Calculated properties

r2SCAN+rVV10 predicts that the reaction O-H* + Hf(NO3)4 → O-Hf(NO3)3* + HNO3 at a full inhibitor layer of (dimethylamino)trimethylsilane (bound by SiMe3(NMe2) + H* → SiC3H9* + C2H7N; 2.5 per nm²), less one molecule per cell, on non-crystalline HfO2 with 6.7 surface OH groups per square nanometer (slab cell with a surface area of 1.19 nm²) (remark: not checked against measurements; from a constrained structure, not a true saddle; one patch of a glass that a learned potential made; the true top may be higher) has a transition-state energy (relative to the separated reactants) of -0.93 eV, an activation barrier (from the adsorbed state) of 1.35 eV and a shift of the transition-state energy by the inhibitor (inhibited less uninhibited surface, each at its best site) of 0.64 eV.